Simulation summary

When the MnFe₄Ga (1 2̄ 2) surface [No. 2] is calculated with r2SCAN, the work function is 4.62 eV.

When the Co₄Pt (1 2 1) surface [No. 87] is calculated with r2SCAN, the work function is 5.01 eV.

We ran r2SCAN on the (210) surface of BaNi2Zn9 [I41/amd] (no spin) and found that its work function is 3.53 eV.

We ran r2SCAN on the Pd₇Ga (1 1 0) surface [No. 225] and found that its work function is 4.74 eV.

When the MAB phase Mn₂AlB₂ (1 0 1) surface [No. 65] is calculated with r2SCAN, the work function is 4.75 eV.

We ran r2SCAN on the HfCuGeAs (1 0 2) surface [No. 129] and found that its work function is 4.17 eV.

We ran r2SCAN+rVV10 on the NdPtAl₃ (1 0 0) surface [No. 107] and found that its work function is 4.20 eV.

We ran r2SCAN on the (01-12) surface of Mo6Fe7 [R-3m] and found that its work function is 4.44 eV.

We ran PBEsol on the Nb₄AlC₂ (101̄1) surface [No. 194] and found that its work function is 4.03 eV.

We ran r2SCAN on the ScMn₂BC (1 1 2) surface [No. 63] and found that its work function is 3.94 eV.

When the FeB-type ThSi (2 1 0) surface is calculated with r2SCAN, the work function is 3.31 eV.

We ran r2SCAN on the Heusler MgNi₂In (2 2 1) surface (ISPIN = 1) and found that its work function is 4.01 eV.